1. OH(ads) on clean Cu(100), non-dissociative adsorption, θ = 0.99 nm⁻²: vdW-DF2 d_min(O_ads-Cu_surf) 2.25 Å